Simulation summary

| Compound | System | Theory | Remark | Result |
|---|---|---|---|---|
| O-covered Ru(0001) (4.0 O atoms per nm² on the terrace) | etch step *RuO + *O → RuO2(g) (the Ru is an adatom, and takes O from the terrace), 1.01 nm² supercell | rev-vdW-DF2//r2SCAN+rVV10 | not checked against measurements | reaction energy (to the adsorbed products, before desorption) 0.18 eV |
| the reaction MoO(Cp)* → MoO* + (Cp)* on Mo(111) | - | RPBE//rev-vdW-DF2 | this method puts whole depositions too far uphill | reaction energy (each species adsorbed separately) -0.23 eV |
| Ir–H bond scission of IrH* to Ir* + H* over Ir(111) | - | optB88-vdW//rev-vdW-DF2 | this method puts whole depositions too far uphill | reaction energy (each species adsorbed separately) 0.06 eV |
| α-cristobalite SiO2(101) with 4.9 Si-H per nm² | reaction Ru(tmm)(CO)3 → Ru(tmm)(CO)2* + CO (Ru(tmm)(CO)3 = tricarbonyl(trimethylenemethane)ruthenium), 1.63 nm² cell | HSE06-D3(BJ)//r2SCAN+rVV10 | not checked against measurements | reaction energy (from the separated reactants to the separated products) 1.18 eV |